Computed values

lanthanum stannate [Fd-3m], +3% axial strain in the [110] direction
functional: DFT-HSE06
calculated E_gap: 4.3 eV
expt.: unstrained La2Sn2O7 (pyrochlore, Fd-3m): band gap 4.5 eV

SiBi4Se7 [P-3m1]
functional: r²SCAN+rVV10
average electron effective mass: 0.18 m_0

Cu3AgCo3 [I4mm]
functional: PET-OMat-S (machine-learned potential)
remark: without LO-TO splitting
ω_max(Γ): 246 cm^-1

Ga2Ca2O5 [Ima2], -1.2% axial strain in the [010] direction
functional: DFT-r2SCAN
unit cell dimension a: 14.72 Å
lattice constant b: 5.522 Å
unit-cell edge length c: 5.371 Å
ρ: 4.557 g/cm³
⟨d_NN⟩: 1.974 Å
minimum first-shell distance around Ga: 1.825 Å